the aqueous cleavage of the Si-Si bond of SiH(SiH3)2-SiH3 (a cluster model of silicon) by F⁻, 3 further explicit waters, etchant at 1 mol/L, direct path with no adduct
functional: LC-ωPBE-D3(BJ)/SMD//B3LYP-D4
remark: this method missed its lab check
Gibbs free energy of the reactant complex relative to the separated reactants at 25 °C: 34.4 kJ mol⁻¹
Gibbs energy of the first transition state relative to the separated reactants (Si-F forms, Si-O forms and Si-Si breaks, 25 °C): 138.3 kJ/mol
Gibbs free energy of the intermediate (bond cleaved, new group on the central atom) relative to the separated reactants at 25 °C: 130.8 kJ mol⁻¹
Gibbs free energy of the second transition state (H transfer) relative to the separated reactants at 25 °C: 131.5 kJ mol⁻¹
G(product complex) − G(separated reactants) at 25 °C: 2.5 kJ mol⁻¹

CF$_2$/AlN(10$\bar{1}$0) adsorption system with a bare substrate, coverage 1.08 per nm², reacted: split into CF (on Al and N) and F (on Al), 1 C-F bond opened
functional: HSE06-D3//r2SCAN+rVV10
remark: not checked against measurements; other products may be lower
ΔE$_{ads}$, reactive, from the gas phase (exothermic < 0): -5.06 eV

gas-phase reaction SiMe2(OMe)2 + H2O → SiMe(OH)(OMe)2 + CH4
functional: r2SCAN-D4//PBE0-D3(BJ)
remark: not checked against measurements; the barrier from the reactants' complex may be much higher
Δ‡H (one step, 298 K, from separated reactants): 153.7 kJ mol⁻¹

InGaZnO$_4$ in a low-density amorphous state at 5.53 g/cm³, O atom (bonded to 1 In, 1 Ga and 1 Zn; 1.94 Å from the defect) at interstitial H (charge -1; as a hydroxyl; nearest metals Ga at 2.4 Å, In at 2.8 Å, In at 2.8 Å, Ga at 2.9 Å and Zn at 2.9 Å)
functional: r²SCAN
remark: such values missed their lab check; a learned potential made the glass; it may ionize in a larger cell; metals trap two of the electrons, and in HSE06 such forms are almost never as stable as charge +1; includes a lasting rearrangement of the glass
¹⁷O NMR quadrupolar coupling parameter C_Q: 4.82 MHz
asymmetry parameter η of the electric field gradient tensor: 0.21

amorphous SiO2 with 4.1 OH per nm², reaction [C4H9O3P]H* + HfI4 → [C4H9O3P]HfI3* + HI at a full inhibitor layer of butylphosphonic acid (bound by BuPO3H2 + OH* → PC4H10O3* + H2O; 3.4 per nm²), 1.45 nm² cell, gas at 10 Pa
functional: transition-state theory on rev-vdW-DF2//r2SCAN+rVV10
remark: not checked against measurements; a chelated product may be lower; one patch of a glass that a learned potential made; the slab has a lower form; with estimated vibrations
log10 of the net turnover frequency in s⁻¹ at 150 °C, neglecting competing reactions: 4.0
log10 of the net turnover frequency in s⁻¹ at 250 °C, neglecting competing reactions: 3.9
log10 of the net turnover frequency in s⁻¹ at 350 °C, neglecting competing reactions: 3.9

free-standing (110) slab of polar orthorhombic (Pca21) HfO$_2$ with 8 cation layers, polar axis c, with 3 NH3 taken up on each face per 36 Å² cell
functional: r2SCAN+rVV10
remark: the same calculation in HSE06 missed its lab check; some molecules are loosely bound and turn easily; sensitive to the arrangement of H; the k-mesh can miss a band edge
ionisation potential from the bulk valence band maximum averaged over the two faces: 5.43 eV

4-layer WS$_2$ slab with an AbA-CaC-AcA-CbC stacking sequence, sites lettered from the bottom, anions in capitals
functional: r2SCAN+rVV10
remark: not checked against measurements
⟨φ⟩_2 − ⟨φ⟩_1 (layer averages of the electrostatic potential at the atoms, numbered from the lowest layer): 60.3 mV
transferred electron density Δn from layer 1 (lower) to layer 2 (upper): -1.70 ×10¹² cm⁻²
⟨φ⟩_3 − ⟨φ⟩_2 (layer averages of the electrostatic potential at the atoms, numbered from the lowest layer): 0.0 mV
transferred electron density Δn from layer 2 (lower) to layer 3 (upper): 0.00 ×10¹² cm⁻²
⟨φ⟩_4 − ⟨φ⟩_3 (layer averages of the electrostatic potential at the atoms, numbered from the lowest layer): -60.3 mV
transferred electron density Δn from layer 3 (lower) to layer 4 (upper): 1.70 ×10¹² cm⁻²

gaseous CoS2⁺, quintet, rearranged, cation of: cobalt disulfide
functional: B2GP-PLYP-D3(BJ)//ωB97X-D3(BJ)
remark: the triplet is spin-contaminated, so the true gap may differ much; a ground state's spin is unsure
electronic energy of the S = 1 state relative to the S = 2 state: 0.12 eV

a-SiC:H with 42 at.% H (modeled as Si$_{40}$C$_{44}$H$_{60}$), reaction Si-CH3 + HCl → Si-Cl + CH4 of one molecule with one Si-CH3 bond, at one 1.87 Å bond picked for a low transition state, with the attacked Si bonded to 1 H and 3 C, and the leaving C to 3 H and 1 Si at angles of 107°, 112° and 114° to the bond
functional: r2SCAN on r2SCAN+rVV10 geometries
remark: the same calculation in r2SCAN+rVV10 missed its lab check on reaction energies; the glass is a bond-switching model
overall reaction energy from the separated molecule and glass to the reacted glass and gaseous by-product (negative if exothermic): -1.23 eV

reaction Ru(C2H5)Cp(CO)2(g) + 5 NH3(g) → Ru(s) + C2H4(g) + 5 HCN(g) + 2 CO(g) + 8 H2(g)
functional: RPBE//rev-vdW-DF2
remark: this method missed its lab check, putting depositions too far uphill
electronic contribution to the reaction energy: 11.76 eV
free energy of reaction, ΔG$_r$, at 200 °C and a partial pressure of 1 bar for each gas: 3.18 eV
free energy of reaction, ΔG$_r$, at 300 °C and a partial pressure of 1 bar for each gas: 1.81 eV
free energy of reaction, ΔG$_r$, at 400 °C and a partial pressure of 1 bar for each gas: 0.43 eV

second transition state in the aqueous cleavage of the Si-H bond of SiH(SiH3)2-H (a cluster model of silicon) by HO2⁻ (keeping its O-O bond), 3 further explicit waters, etchant at 1 mol/L, associative path; at this point: Si-H breaks and H transfer
functional: B3LYP-D4/C-PCM
Si–H distance to the leaving group: 1.979 angstrom
modulus of the imaginary frequency ω$_i$: 998 1/cm

the reaction Co(acac)2* + H* → Co(acac)* + Hacac* on Co/Si-terminated CoSi(100), Hacac: acetylacetone (enol), acac: acetylacetonate
functional: optB88-vdW//rev-vdW-DF2
remark: this method puts whole depositions too far uphill
reaction energy for separately adsorbed reactants and products: -0.13 eV

surface reaction cyclo[C(CH$_2$CH$_3$)(SiH$_2$)CHCHCHCH](ads) → cyclo[C(CH$_2$CH$_3$)(SiH)CHCHCHCH](ads) + H(ads) on IrSi(011) (Si termination, b < a < c setting)
functional: harmonic transition-state theory on rev-vdW-DF2
remark: this method missed its lab check on barriers; the saddle has no imaginary mode on a rigid slab
log10 k$_f$(200 °C) in s⁻¹: 11.3
log10 k$_f$(300 °C) in s⁻¹: 11.6
log10 k$_f$(400 °C) in s⁻¹: 11.8
log10 of the reverse rate coefficient in s⁻¹ per surface site at 300 °C, for unit coverages of the reacting species: 10.6

β-Si$_3$N$_4$(0001) surface with 6.0 OH/nm² and 6.0 NH/nm², reaction O-H* + SiMe3(NMe2) → O-SiMe3* + HNMe2 (first ligand exchange), 1.50 nm² cell
functional: ωB97M-V//r2SCAN+rVV10 with a CCSD(T) cluster correction
remark: not checked against measurements
precursor-state adsorption energy before reaction (negative = bound): -0.88 eV
reaction energy with both reactants and products at infinite separation: -1.00 eV
energy of the adsorbed products relative to the separated reactants, before desorption: -1.80 eV
E$_{des}$ of the gaseous product: 0.80 eV

rock salt-type AlN:Ga (50% of cations), stress-free, one quasi-random Al24Ga24N48 cell
functional: DFT-LDA
a-axis length: 4.102 angstrom

interstitial C at an asymmetric Σ75 (3 $\bar{4}$ 0)/(2 $\bar{1}$1 10) GB in fcc Cu, 52.2°, site ranked 2 of 70 from the most stable by a learned potential, 1.04 solute atoms per nm²
functional: r2SCAN + Landauer transport
remark: this method missed its lab check on pure metals' clean boundaries
additional specific resistance due to the solute: 0.097 fΩ m²
resistance-area product: 0.293 fΩ m²
1 − T̄ (T̄ = mean electron transmission probability): 25.5 %
ballistic Landauer conductance per unit area: 0.8701 ×10¹⁵ S/m²